Sc2TaNbO8 (C2) by r2SCAN => formation energy referenced to the C2/c phases of ScTaO4 and ScNbO4 0.317 meV/atom